According to r2SCAN+rVV10 on rev-vdW-DF2 geometries, an ordered monolayer of the alcohol C12H26O (R-OH → RO* + ½ H2, R = dodecyl) on adsorbate-free Rh(111) surface (4.02 molecules per nm², 1 per cell) (remark: this kind of calculation missed its lab check; such changes were mostly too negative) has a work-function modification Δϕ due to the coating of -1.37 eV.

According to HSE06 (relaxed in HSE06), one N atom replacing one O atom in amorphous In-Ga-Zn oxide (In:Ga:Zn atomic ratio 3:1:1) (at an O site originally bonded to Zn at 1.92 Å, In at 2.06 Å, In at 2.08 Å) (remark: a learned potential made the glass; not checked against measurements, and a related check on crystals missed; one site in one model; includes a lasting rearrangement of the glass) has a donor level (0/+1) below Ec of 0.36 eV, a transition level (−1/+1) above Ev of 1.72 eV and a donor level (0/+1) above Ev of 1.86 eV.

According to DFT-r2SCAN, the complex formed by a Sc substitutional on Al and a Si substitutional on Al (Sc_Al–Si_Al) in wurtzite AlN (charge -1) has a Bader effective charge of an individual Al atom at a distance of 3.3 Å from the defect center of 2.40 e, a Bader effective charge of an individual N atom at a distance of 3.3 Å from the defect center of -2.31 e, an average Bader charge of 2 Al atoms 3.4 Å from the defect center of 2.40 e, a Bader effective charge of an individual N atom at a distance of 3.4 Å from the defect center of -2.40 e, a Bader effective charge of an individual N atom at a distance of 3.5 Å from the defect center of -2.30 e and a Bader effective charge of an individual Al atom at a distance of 3.9 Å from the defect center of 2.40 e.

According to one-shot HSE06 on r2SCAN+rVV10 orbitals and geometries, a free-standing (-111) slab of monoclinic (P21/c) HfO2 with 6 cation layers (with 2 H2O taken up on each face, doped with 1 La for Hf and 1 interstitial H per 44 Å² cell, dopants in the second cation layer) (remark: the same calculation in r2SCAN+rVV10 missed its lab check) has a dopant segregation energy (mid-film reference, negative when segregation is favored) of -0.113 eV per La.

According to DFT-r2SCAN, an O atom (bonded to 4 Zn; 2.26 Å from the defect) at interstitial H (charge +1; as a hydroxyl; nearest metals Zn at 2.2 Å, Zn at 2.4 Å, Zn at 2.4 Å, Zn at 2.5 Å and Zn at 3.2 Å) in amorphous oxide with a metal composition of In:Ga:Zn = 2:1:3 (remark: such values missed their lab check; a learned potential made the glass; includes a lasting rearrangement of the glass) has a ¹⁷O C_Q of 3.14 MHz and an asymmetry ηQ of the quadrupole coupling tensor of 0.68.

According to LDA on rescaled PBEsol geometries, the (4 3 -1) surface plane of WSi2 (C11b structure, unreconstructed, vicinal to (110), lowest-energy edge termination in PBEsol at midway chemical potentials, whose least coordinated atom is Si with 5 neighbours, stoichiometric) (remark: not checked against measurements) has a workfunction of 4.64 eV.

At the DFT-r2SCAN level, the Mn interstitial (Mn_i) in hexagonal TiB2 (P6/mmm) (remark: not checked against measurements; may not be converged with the cell's size) shows a solution energy of Mn relative to bulk Mn of 8.74 eV.

At the r2SCAN+rVV10 level, a C atom (in a molecule with no bond to the surface; bonded to 2 H, O and C; one of 3 alike) of intact adsorbed B(OEt)3 on low-cristobalite SiO2 (101) facet terminated by single silanols at 4.9/nm² (coverage 0.61 per nm²) shows a bond length d(C-H) of 1.09 angstrom, a bond length d(C-O) of 1.45 angstrom, a C-C bond distance of 1.51 angstrom and a height relative to the topmost heavy atom of the surface before adsorption of 1.6 angstrom.

At the HSE06 on r2SCAN geometries level, an O atom (bonded to 1 In and 3 Zn; 2.90 Å from the defect) at interstitial H (charge -1; as H on metal; nearest metals Zn at 1.6 Å, Zn at 1.7 Å, Zn at 2.4 Å, Zn at 2.5 Å and In at 3.1 Å) in indium zinc oxide (amorphous, 1 In per 5 Zn) (remark: such values missed their lab check; a learned potential made the glass; usually not the lowest form at this charge) shows a ¹⁷O C_Q of -2.27 MHz.

According to RPBE//rev-vdW-DF2, the reaction SiH4* → SiH3* + H* on Si-terminated MnP-type RhSi(011) (axes b < a < c) precovered with 4.4 CH2CHCH2 per nm² (1.58 nm² cell) (remark: the saddle has no imaginary mode on a rigid slab; the saddle is mainly another motion than the bond's breaking; it binds differently on the clean surface) has a transition-state destabilization relative to the clean surface, both energies referenced to the gas (positive = less stable) of 1.38 eV.

At the DFT-r2SCAN level, an O atom (bonded to 4 Zn; 2.82 Å from the defect) at interstitial H (charge -1; as a hydroxyl; nearest metals Zn at 2.4 Å, Ga at 2.4 Å, Ga at 2.6 Å, Ga at 2.8 Å and Zn at 3.1 Å) in amorphous oxide with a metal composition of In:Ga:Zn = 1:3:6 (remark: such values missed their lab check; a learned potential made the glass; metals trap two of the electrons, and in HSE06 such forms are almost never as stable as charge +1) shows a ¹⁷O C_Q of -1.87 MHz and an asymmetry ηQ of the quadrupole coupling tensor of 0.67.

At the rev-vdW-DF2 level, Nb_2/Si(100)-p(2×2), clean, asymmetric dimers (lowest form found, unreacted with the surface) (remark: the same calculation in r2SCAN+rVV10 missed its lab check; may include a change of the surface itself; rests on an intact structure that is metastable against reacting with the surface) shows a formation energy per atom relative to the bulk metal of 1.26 eV.

According to r2SCAN ΔSCF on r2SCAN+rVV10 geometries, a C atom (bonded to 3 H and N; C-N 1.46 Å) of intact adsorbed Zr(NMe2)4 on bare monoclinic HfO2(-111) (coverage 0.76 per nm²) (remark: not checked against measurements) has a shift in C 1s binding energy from C bonded to 3 H and N in gas-phase Zr(NMe2)4 (mean over 8 atoms) of -0.03 eV, an initial-state part of the C 1s shift (relative to C bonded to 3 H and N in gaseous Zr(NMe2)4, a mean over 8 such atoms) of 1.34 eV and a relaxation (final-state) contribution to the C 1s core-level shift relative to C bonded to 3 H and N in gaseous Zr[N(CH3)2]4, mean over 8 such atoms of -1.37 eV.

At the DFT-r2SCAN level, an O atom (bonded to 4 Zn at 1.88 to 1.99 Å) (the lower in coupling of 2 such) in amorphous In-Zn oxide (In:Zn = 1:3) (defect-free, quenched sample 6) (remark: such values missed their lab check; a learned potential made the glass) shows a ¹⁷O C_Q of -1.47 MHz and an asymmetry ηQ of the quadrupole coupling tensor of 0.45.

According to ωB97M-V//ωB97X-D3(BJ), the gas-phase adduct of Ti(NH2)I3 with NH3 preceding protonolysis to Ti(NH2)2I2 and HI (singlet) (remark: not checked against measurements) has a relative enthalpy at 298 K (vs. separated reactants) of -71.7 kJ mol⁻¹.

According to DFT-r2SCAN, Zn on Al's site at the Al core of the 30° Shockley partial in AlSb (F-43m) (Burgers vector 1/6⟨112⟩, line along ⟨110⟩, glide plane (111), core structure: glide set, with its core atoms paired along the line, one defect per 17.5 Å of line) (remark: this method missed its lab check in Si; includes the potential of a charged line, which depends on the cell) has a defect–dislocation interaction energy, attraction counted as positive, Fermi energy 0.14 eV above the valence band edge of 0.91 eV and a defect–dislocation interaction energy, attraction counted as positive, Fermi energy 1 eV above the valence band edge of -0.05 eV.

At the r2SCAN with a full core hole level, an O atom (neighbours Ga at 1.85 Å (which has 4 O), Ga at 1.92 Å (4 O), Ga at 1.97 Å (4 O); 1.42 Å from the defect) at an O vacancy (charge +2; the missing O was bonded to 3 Ga; nearest metals Ga at 2.0 Å, Ga at 2.2 Å, Ga at 2.2 Å, Ga at 3.1 Å and Ga at 3.6 Å) in amorphous Ga-Zn oxide (Ga:Zn = 5:1) (1 eV broadening, energy scale calibrated to ZnO's measured peak) (remark: not checked against measurements; a learned potential made the glass) shows an absolute height of the 1st of 3 peaks in the oxygen K-edge absorption spectrum of 1.22 Mb, a peak absorption cross section at the oxygen K edge (2nd peak out of 3) of 0.67 Mb and an O K-edge XANES peak cross-section (peak 3 of 3) of 0.55 Mb.

According to r2SCAN with HSE06 band edges, a Zr substitutional on Ca (Zr_Ca) in cubic CaF2 (Fm-3m) (remark: a further charge may be stable) has a lowest stable charge state of -2 e.

At the PBEsol ΔSCF on HSE06 geometries level, an Al atom (bonded to 5 O at 1.81 to 2.01 Å; 4.0 Å from the defect's centre; at the interface) at an O vacancy with added 2 H (charge +4; 1.4 Å into the amorphous Al2O3 from the interface) in a stack of amorphous Al2O3 on an amorphous SiO2 substrate (remark: atoms' shifts narrowly missed their lab check; one small model of the interface; includes a wider rearrangement of the stack; an unsure alignment; the passivant doesn't stay bonded at the defect; the frozen core made Al's shifts 12% off in test molecules) shows an Al 2p core-level shift with respect to the mean binding energy in the interior of a-Al2O3 without the defect of 2.97 eV, an initial-state (IS) core-level shift ΔEIS of Al 2p, with the mean binding energy inside the defect-free amorphous Al2O3 taken as zero of 2.92 eV and a screening contribution to the Al 2p binding-energy shift with respect to the average inside the a-Al2O3 without the defect of 0.05 eV.

At the DFT-r2SCAN level, an O atom (bonded to 1 In and 3 Zn; 3.47 Å from the defect) (the lower in coupling of 2 such) at an O vacancy with one H 4.2 Å away (charge -1; as H on metal; the missing O was bonded to 2 In and 2 Zn; the metals nearest to the vacant site are In at 1.6 Å, Zn at 2.0 Å, Zn at 2.5 Å, In at 3.1 Å and Zn at 3.3 Å) in indium zinc oxide (amorphous, 1 In per 2 Zn) (remark: such values missed their lab check; a learned potential made the glass; it may ionize in a larger cell; metals trap two of the electrons, and in HSE06 such forms are almost never as stable as charge +1) shows a ¹⁷O C_Q of -2.82 MHz and an asymmetry ηQ of the quadrupole coupling tensor of 0.25.

According to collision-limit rate theory on PW6B95-D3(BJ)//ωB97X-D3(BJ), the gas-phase ligand exchange WBr5 + Al(CH3)2Cl → WBr4Cl + Al(CH3)2Br (remark: not checked against measurements; no saddle was found, and the real rate may be far lower; strong spin-orbit coupling is left out) has a log10 k∞ at 100 °C (upper limit, k∞ in cm³ molecule⁻¹ s⁻¹) of -10.2, a log10 k∞ at 200 °C (upper limit, k∞ in cm³ molecule⁻¹ s⁻¹) of -10.0, a log10 k∞ at 300 °C (upper limit, k∞ in cm³ molecule⁻¹ s⁻¹) of -10.0 and a log10 k∞ at 400 °C (upper limit, k∞ in cm³ molecule⁻¹ s⁻¹) of -9.9.

According to DFT-r2SCAN, a Ge substitutional on La (Ge_La) in hexagonal La2O3 (net spin 1 μB at charge 0 and 0 μB at charge -1, in a metastable form at charge 0) (remark: one charge is never the lowest (negative U); such energies were too low in their lab check) has a vertical optical emission energy, conduction band to defect, charge 0 before capture of 1.28 eV and a vertical photoionisation energy for electron release from charge state -1 of 3.61 eV.

At the DFT-HSE06 level, sodium interstitial close to the SiO2/Si3N4 interface (4.4 Å into the amorphous Si3N4 from interface 2, bonded to 4 N at charge +1, bonded to 4 N at charge -1) (remark: one site in one model; this method missed its lab check) shows an effective correlation energy U for defect charge q = 0 of -1.24 eV.

At the DFT-PBEsol level, polar Pca2₁ HfO2 containing Li on 6.25% of cation sites together with compensating O-site vacancies on 4.69% of O sites (stress-free, one quasi-random Hf30Li2O61 cell) (remark: not checked against measurements) shows an a-axis length of 5.192 angstrom, a unit-cell parameter b of 5.027 angstrom and a unit-cell dimension along the c axis of 5.073 angstrom.